formula	space group	system	theory	remark	enthalpy of formation [eV atom⁻¹]
Na2SrSeS	P-3m1	4 + 4 superlattice	WC	doubtful: it includes the strain energy of another functional's geometry	-1.57
TiAl2	Cmmm, no. 65	-	MS-PBEl	-	-0.43
ScTiCuAl3	P-6m2	2 + 2 superlattice	MACE-MPA-0 (machine-learned potential)	-	-0.36
Hf3Zr3Pt4Ni2	Pm, no. 6	1 + 1 superlattice	SevenNet-l3i5 (machine-learned potential)	-	-0.91
TaNbPd2	Pccm	2 + 2 superlattice	PET-MAD-S 1.6 (machine-learned potential)	-	-0.36
Y2RuZnB	P4/mmm	-	HSE06	doubtful: it includes the strain energy of another functional's geometry	-0.37
PdNi3Ge2	P4mm, no. 99	-	LDA	doubtful: it includes the strain energy of another functional's geometry	-0.34
CrMoB3	Amm2, no. 38	1 + 1 superlattice	PBEsol	-	-0.44
TiSeHBr	R3m, no. 160	-	RPA@r²SCAN	-	-0.99
A15 V3Ir	Pm-3n	-	r2SCAN	-	-0.57
MgAgAs	P4/nmm, no. 129	-	r2SCAN	-	-0.35
BaSrAu3Al4As	Pmm2, no. 25	1 + 1 superlattice	LDA	doubtful: it includes the strain energy of another functional's geometry	-0.67
Mg2La3Sn	Cmmm, no. 65	-	SOGGA	doubtful: it includes the strain energy of another functional's geometry	-0.36
Ti2Ni3	I4/mmm, no. 139	-	PBEsol	-	-0.44
MnCuCo4Sn2	P4/mmm	2 + 2 superlattice	HSE06	doubtful: it relaxed to a cell whose proportions differ from the given one's by over 8%	-0.05
TiPt4	R-3m, no. 166	-	mBEEF	doubtful: it includes the strain energy of another functional's geometry	-0.36
Sc2AlGaN4	Pm, no. 6	3 + 3 superlattice	PBEsol	-	-1.37
NiGe2	Pnnm	-	r2SCAN	-	-0.07
KRbTiCl5	Pmmm, no. 47	1 + 1 superlattice	rMS-RPBEl	doubtful: it includes the strain energy of another functional's geometry	-1.76
ordered Al0.5In0.5Se	Pmmn, no. 59	2 + 2 superlattice	r2SCAN	-	-0.66
CsKBa2Sb2	P-6m2	2 + 2 superlattice	r2SCAN	-	-1.00
TaMoMnGe	F-43m, no. 216	-	PBEsol	-	-0.06
MgZnSi	Pmmn, no. 59	2 + 2 superlattice	HSE06	-	-0.01
MnAsTe2	R-3m, no. 166	1 + 1 superlattice	PBEsol	-	0.16